Simulation summary

monoclinic Pd7Se2(001) on a cubic Cu3TaSe4(100) substrate | r2SCAN+rVV10 | shortest interatomic distance across the interface 2.41 Å | interface dipole potential -0.317 eV
fcc Pt(111) on a monoclinic CuAl(001) substrate, coincidence cell 3 | r2SCAN+rVV10 | work of separation W_sep 4.14 J m-2 | shortest interatomic distance across the interface 2.33 Å | contact potential difference Φ(Pt) − Φ(CuAl) 1.72 eV
Pm-3m ZrRu(100) on P4/nmm BaHBr(001) | r2SCAN+rVV10 | shortest interatomic distance across the interface 2.66 Å | interface dipole potential 0.114 eV
Pm-3m ScPt(111) on R-3m Cs2O(0001) | r2SCAN+rVV10 | shortest interatomic distance across the interface 3.27 Å | interface dipole potential 2.70 eV
Mn2Fe3Al3 (Immm, No. 71) | r²SCAN | max. atomic moment 3.37 Bohr magnetons | Js 0.00 T | Fermi-level spin polarization magnitude 0.00 %
Cu(100) contact to PtSe2 monolayer | r2SCAN+rVV10 | energy per unit area to separate the interface into unrelaxed slabs 1.27 J m-2 | vertical separation dz at the interface 2.23 Å | WF of the contact 4.68 eV | vacuum level (VL) shift due to the added sheet 0.220 eV
C15 NdMg2(111) on a cubic Laves phase HfMo2(111) substrate | r2SCAN+rVV10 | work of separation W_sep 3.36 J m-2 | shortest interatomic distance across the interface 2.77 Å | contact potential difference Φ(NdMg2) − Φ(HfMo2) -1.48 eV
cubic BAs(111)B with a hexagonal InN(10-10) overlayer | r2SCAN+rVV10 with HSE06 band edges | VBM of InN relative to BAs -1.36 eV | CBM of InN relative to BAs -2.43 eV
AlSb–AlxGa1−xSb (x = 0.4375) heterointerface grown on GaSb(001) | HSE06 with spin–orbit coupling | CBM of Al0.4375Ga0.5625Sb relative to AlSb -0.0808 eV | VBM of AlSb relative to Al0.4375Ga0.5625Sb -0.256 eV | theoretical band gap Eg of AlSb 1.46 eV | theoretical band gap Eg of Al0.4375Ga0.5625Sb 1.12 eV
IrMg/a-Al2O3 | r2SCAN with HSE06 band edges (remark: a learned potential made the glass; doubtful) | hole Schottky barrier 4.95 eV
413 MAX phase AlTi4N3(0001) on a cubic CeO2(111) substrate | r2SCAN+rVV10 | shortest interatomic distance across the interface 2.02 Å | interface dipole potential 0.495 eV
monoclinic Al2O3(100) with a zircon-type TaBO4(110) overlayer | r2SCAN+rVV10 with HSE06 band edges | VBM of TaBO4 relative to Al2O3 -1.09 eV | CBM of TaBO4 relative to Al2O3 -2.44 eV
R-3m TlBiTe2(10-14) on F-43m AlP(110) | r2SCAN+rVV10 | work of separation W_sep 0.534 J m-2 | shortest interatomic distance across the interface 2.47 Å | interface dipole potential -0.756 eV
hexagonal CaAgAs(10-10) with a hexagonal BeO(11-20) overlayer | r2SCAN+rVV10 with HSE06 band edges | VBM of BeO relative to CaAgAs -5.43 eV
rhombohedral GeSb2Te4(0001) with a cubic Cs2SnCl6(111) overlayer | r2SCAN+rVV10 with HSE06 band edges | VBM of Cs2SnCl6 relative to GeSb2Te4 -3.29 eV | CBM of Cs2SnCl6 relative to GeSb2Te4 0.402 eV
tetragonal Fe2B(001) on a scheelite-type ZrGeO4(001) substrate | r2SCAN+rVV10 (remark: this method failed a lab check: work of separation) | work of separation W_sep 2.03 J m-2
1L-MgBr2/1L-arsenene | r2SCAN+rVV10 | interlayer binding energy 9.70 meV Å⁻² | interfacial distance 3.68 Å | interface dipole energy -0.128 eV
cubic YSb(100) on a tetragonal CuAl2(101) substrate, coincidence cell 3 | r2SCAN+rVV10 | work of separation W_sep 1.23 J m-2 | shortest interatomic distance across the interface 2.62 Å | contact potential difference Φ(YSb) − Φ(CuAl2) -0.594 eV
orthorhombic PtSi(101)/cubic SrTiO3(110) contact | r2SCAN+rVV10 with HSE06 band edges (remark: this method failed a lab check: a barrier's change between two metals on one substrate) | electron Schottky barrier 0.203 eV | hole Schottky barrier 3.13 eV
Pbcn Mo2C(111) on I-42d SiO2(001) | r2SCAN+rVV10 | shortest interatomic distance across the interface 1.91 Å | interface dipole potential -4.82 eV
CaHfSi2O7 (C2) | r²SCAN | modulus of elasticity in shear 69 GPa | modulus of elasticity in tension 180 GPa
Cd on InAlP2(110) | r2SCAN with HSE06 band edges (remark: this method failed a lab check: a barrier's change between two contacts on one III–V crystal; this method failed a lab check: a barrier's change between two nitrides or other such compounds on Si or Ge) | electron Schottky barrier 1.32 eV | hole Schottky barrier 0.916 eV
orthorhombic CuSbS2(001) on a tetragonal Ca2ZnN2(110) substrate | r2SCAN+rVV10 | work of separation W_sep 0.804 J m-2 | shortest interatomic distance across the interface 1.84 Å | interface dipole potential 1.36 eV
GaAlP2 (P-4m2, No. 115) | r2SCAN+rVV10 | bulk modulus K 91 GPa